First-principles data

Within HSE06 on r2SCAN geometries, a Ga atom (bonded to 4 O at 1.80 to 1.92 Å) in amorphous In-Ga-Zn oxide (In:Ga:Zn = 4:2:3) (defect-free, quenched sample 1) (remark: such values missed their lab check; a learned potential made the glass) is found to have a ⁷¹Ga quadrupolar coupling constant C_Q of 21.0 MHz.
Within LAK on r2SCAN geometries, a Ga atom (bonded to 4 O; 2.87 Å from the defect) at interstitial H (charge -1; as a hydroxyl; nearest metals Zn at 2.5 Å, Zn at 2.5 Å, In at 2.6 Å, Ga at 2.7 Å and Ga at 2.9 Å) in amorphous InGaZnO4 of low density (5.53 g/cm³) (remark: such values missed their lab check; a learned potential made the glass; metals trap two of the electrons, and in HSE06 such forms are almost never as stable as charge +1) is found to have a ⁷¹Ga quadrupolar coupling constant C_Q of -14.3 MHz.
A Ga atom (bonded to 4 O at 1.82 to 1.85 Å) in amorphous In-Ga-Zn oxide (In:Ga:Zn = 4:1:1) (defect-free, quenched sample 3) was studied in LAK on r2SCAN geometries (remark: such values missed their lab check; a learned potential made the glass), where its ⁷¹Ga quadrupolar coupling constant C_Q equals 18.7 MHz.
A Ga atom (bonded to 4 O; 4.00 Å from the defect) at an O vacancy holding one H (charge +1; as H on metal; the missing O was bonded to 1 In and 2 Zn; nearest metals Zn at 1.8 Å, Zn at 1.9 Å, In at 2.8 Å, Zn at 2.8 Å and Zn at 3.3 Å) in amorphous mixed oxide of indium, gallium and zinc in the atomic proportions 1:1:2 was studied in HSE06 on r2SCAN geometries (remark: such values missed their lab check; a learned potential made the glass; the sign means little, as η is near 1), where its ⁷¹Ga quadrupolar coupling constant C_Q equals 18.1 MHz.
Within LAK on r2SCAN geometries, a Ga atom (bonded to 4 O; 3.75 Å from the defect) at interstitial H (charge +1; as a hydroxyl; nearest metals Ga at 2.4 Å, In at 2.6 Å, In at 2.6 Å, In at 2.9 Å and In at 3.2 Å) in amorphous oxide of In and Ga in the atomic ratio 1:1 (remark: such values missed their lab check; a learned potential made the glass) is found to have a ⁷¹Ga quadrupolar coupling constant C_Q of 18.1 MHz.
A Ga atom (bonded to 4 O; 2.37 Å from the defect) at interstitial H (charge -1; as a hydroxyl; nearest metals Ga at 2.4 Å, Zn at 2.4 Å, Ga at 2.7 Å, Ga at 2.9 Å and Ga at 2.9 Å) in amorphous oxide of Ga and Zn in the atomic ratio 2:1 was studied in HSE06 on r2SCAN geometries (remark: such values missed their lab check; a learned potential made the glass; metals trap two of the electrons, and in HSE06 such forms are almost never as stable as charge +1; includes a lasting rearrangement of the glass), where its ⁷¹Ga quadrupolar coupling constant C_Q equals 17.2 MHz.
A Ga atom (bonded to 4 O; 3.94 Å from the defect) at an O vacancy holding one H (charge -1; as H on metal; the missing O was bonded to 3 Ga; nearest metals Ga at 1.5 Å, Ga at 1.7 Å, Ga at 1.9 Å, Ga at 3.3 Å and Ga at 3.5 Å) in amorphous oxide of Ga and Zn in the atomic ratio 5:1 was studied in LAK on r2SCAN geometries (remark: such values missed their lab check; a learned potential made the glass; metals trap two of the electrons, and in HSE06 such forms are almost never as stable as charge +1), where its ⁷¹Ga quadrupolar coupling constant C_Q equals -17.3 MHz.
A Ga atom (neighbours O at 1.84, 1.85 and 1.87 Å; H at 1.55 Å; nearest metal Zn at 2.94 Å; 1.55 Å from the defect) at interstitial H (charge -1; as H on metal; nearest metals Ga at 1.5 Å, Zn at 1.7 Å, Ga at 2.9 Å, Ga at 3.3 Å and Ga at 3.4 Å) in amorphous mixed oxide of indium, gallium and zinc in the atomic proportions 1:4:1 was studied in LAK on r2SCAN geometries (remark: such values missed their lab check; a learned potential made the glass; usually not the lowest form at this charge; the sign means little, as η is near 1), where its ⁷¹Ga quadrupolar coupling constant C_Q equals 10.5 MHz and its electric field gradient asymmetry parameter equals 0.93.